DFT results

PET-MAD corrected by r2SCAN gives C49 zirconium disilicide (temperature: 1600) a CTE anisotropy Δα (max − min over a, b and c) between 300 K and 1600 K, from MD using a DFT-corrected force field of 5.4 ppm/°C. PET-MAD corrected by r2SCAN gives Ru2B3 (P63/mmc) (temperature: 1600) a CTE anisotropy Δα (max − min over a, b and c) between 300 K and 1600 K, from MD using a DFT-corrected force field of 0.2 ppm/°C.